Calculated properties

- gaseous IrMe2, name: dimethyliridium: G0W0@ωB97X-D3(BJ)//ωB97X-D3(BJ) (remark: not checked against measurements) binding energy of occupied level 7 (counted from the highest, with levels of like energy grouped) 11.4 eV, binding energy of occupied level 8 (counted from the highest, with levels of like energy grouped) 11.5 eV, binding energy of occupied level 9 (counted from the highest, with levels of like energy grouped) 14.1 eV, binding energy of occupied level 10 (counted from the highest, with levels of like energy grouped) 14.5 eV, binding energy of occupied level 11 (counted from the highest, with levels of like energy grouped) 22.0 eV
- gaseous MoO2Cl2(SMe2), name: dichloro(dimethyl sulfide)dioxomolybdenum: G0W0@ωB97X-D3(BJ)//ωB97X-D3(BJ) (remark: not checked against measurements) binding energy of occupied level 7 (counted from the highest, with levels of like energy grouped) 12.7 eV, binding energy of occupied level 8 (counted from the highest, with levels of like energy grouped) 13.3 eV, binding energy of occupied level 9 (counted from the highest, with levels of like energy grouped) 13.7 eV, binding energy of occupied level 10 (counted from the highest, with levels of like energy grouped) 13.9 eV, binding energy of occupied level 11 (counted from the highest, with levels of like energy grouped) 14.1 eV, binding energy of occupied level 12 (counted from the highest, with levels of like energy grouped) 14.7 eV
- gaseous PO2I, name: iododioxophosphorus: G0W0@ωB97X-D3(BJ)//ωB97X-D3(BJ) binding energy of occupied level 7 (counted from the highest, with levels of like energy grouped) 15.3 eV, binding energy of occupied level 8 (counted from the highest, with levels of like energy grouped) 15.7 eV, binding energy of occupied level 9 (counted from the highest, with levels of like energy grouped) 18.2 eV
- gaseous W(NO), name: nitrosyltungsten: G0W0@ωB97X-D3(BJ)//ωB97X-D3(BJ) (remark: not checked against measurements; a ground state's spin is unsure; spin-contaminated) binding energy of occupied level 7 (counted from the highest, with levels of like energy grouped) 15.3 eV, binding energy of occupied level 8 (counted from the highest, with levels of like energy grouped) 15.8 eV, binding energy of occupied level 9 (counted from the highest, with levels of like energy grouped) 20.4 eV, binding energy of occupied level 10 (counted from the highest, with levels of like energy grouped) 21.4 eV, binding energy of occupied level 11 (counted from the highest, with levels of like energy grouped) 33.5 eV
- gaseous SiH2(py), name: dihydrido(pyridine)silicon: G0W0@ωB97X-D3(BJ)//ωB97X-D3(BJ) binding energy of occupied level 7 (counted from the highest, with levels of like energy grouped) 14.3 eV, binding energy of occupied level 8 (counted from the highest, with levels of like energy grouped) 14.9 eV, binding energy of occupied level 9 (counted from the highest, with levels of like energy grouped) 15.9 eV, binding energy of occupied level 10 (counted from the highest, with levels of like energy grouped) 16.6 eV, binding energy of occupied level 11 (counted from the highest, with levels of like energy grouped) 17.0 eV, binding energy of occupied level 12 (counted from the highest, with levels of like energy grouped) 17.2 eV
- gaseous CoHCl2, name: dichlorohydridocobalt: G0W0@ωB97X-D3(BJ)//ωB97X-D3(BJ) (remark: not checked against measurements) binding energy of occupied level 7 (counted from the highest, with levels of like energy grouped) 12.3 eV, binding energy of occupied level 8 (counted from the highest, with levels of like energy grouped) 12.6 eV, binding energy of occupied level 9 (counted from the highest, with levels of like energy grouped) 12.7 eV, binding energy of occupied level 10 (counted from the highest, with levels of like energy grouped) 12.8 eV, binding energy of occupied level 11 (counted from the highest, with levels of like energy grouped) 13.5 eV, binding energy of occupied level 12 (counted from the highest, with levels of like energy grouped) 14.0 eV
- gaseous Al(NMe2)2, name: bis(dimethylamido)aluminium: G0W0@ωB97X-D3(BJ)//ωB97X-D3(BJ) (remark: not checked against measurements) binding energy of occupied level 7 (counted from the highest, with levels of like energy grouped) 12.9 eV, binding energy of occupied level 8 (counted from the highest, with levels of like energy grouped) 13.7 eV, binding energy of occupied level 9 (counted from the highest, with levels of like energy grouped) 14.9 eV, binding energy of occupied level 10 (counted from the highest, with levels of like energy grouped) 15.1 eV, binding energy of occupied level 11 (counted from the highest, with levels of like energy grouped) 15.4 eV, binding energy of occupied level 12 (counted from the highest, with levels of like energy grouped) 15.6 eV
- gaseous Zr(GeH3)Cl3, name: trichloro(germyl)zirconium: G0W0@ωB97X-D3(BJ)//ωB97X-D3(BJ) (remark: not checked against measurements) binding energy of occupied level 7 (counted from the highest, with levels of like energy grouped) 13.8 eV, binding energy of occupied level 8 (counted from the highest, with levels of like energy grouped) 18.0 eV, binding energy of occupied level 9 (counted from the highest, with levels of like energy grouped) 24.9 eV, binding energy of occupied level 10 (counted from the highest, with levels of like energy grouped) 38.6 eV
- gaseous InMe(nBu), name: butyl(methyl)indium: G0W0@ωB97X-D3(BJ)//ωB97X-D3(BJ) (remark: not checked against measurements) binding energy of occupied level 7 (counted from the highest, with levels of like energy grouped) 13.1 eV, binding energy of occupied level 8 (counted from the highest, with levels of like energy grouped) 13.5 eV, binding energy of occupied level 9 (counted from the highest, with levels of like energy grouped) 13.7 eV, binding energy of occupied level 10 (counted from the highest, with levels of like energy grouped) 14.5 eV, binding energy of occupied level 11 (counted from the highest, with levels of like energy grouped) 15.6 eV, binding energy of occupied level 12 (counted from the highest, with levels of like energy grouped) 15.8 eV
- gaseous CF3CF=CHF, name: (Z)-1,2,3,3,3-pentafluoropropene: G0W0@ωB97X-D3(BJ)//ωB97X-D3(BJ) binding energy of occupied level 7 (counted from the highest, with levels of like energy grouped) 17.4 eV, binding energy of occupied level 8 (counted from the highest, with levels of like energy grouped) 17.9 eV, binding energy of occupied level 9 (counted from the highest, with levels of like energy grouped) 18.6 eV, binding energy of occupied level 10 (counted from the highest, with levels of like energy grouped) 19.5 eV
- gaseous Rh(Me-amd)(CO)2, name: dicarbonyl(N,N'-dimethylacetamidinato)rhodium: G0W0@ωB97X-D3(BJ)//ωB97X-D3(BJ) (remark: not checked against measurements) binding energy of occupied level 7 (counted from the highest, with levels of like energy grouped) 11.2 eV, binding energy of occupied level 8 (counted from the highest, with levels of like energy grouped) 12.0 eV, binding energy of occupied level 9 (counted from the highest, with levels of like energy grouped) 13.7 eV, binding energy of occupied level 10 (counted from the highest, with levels of like energy grouped) 14.2 eV, binding energy of occupied level 11 (counted from the highest, with levels of like energy grouped) 14.5 eV, binding energy of occupied level 12 (counted from the highest, with levels of like energy grouped) 14.9 eV
- gaseous NbO(OMe)3, name: trimethoxooxoniobium: G0W0@ωB97X-D3(BJ)//ωB97X-D3(BJ) (remark: not checked against measurements) binding energy of occupied level 7 (counted from the highest, with levels of like energy grouped) 15.6 eV, binding energy of occupied level 8 (counted from the highest, with levels of like energy grouped) 15.7 eV, binding energy of occupied level 9 (counted from the highest, with levels of like energy grouped) 15.9 eV, binding energy of occupied level 10 (counted from the highest, with levels of like energy grouped) 22.1 eV, binding energy of occupied level 11 (counted from the highest, with levels of like energy grouped) 26.3 eV, binding energy of occupied level 12 (counted from the highest, with levels of like energy grouped) 30.4 eV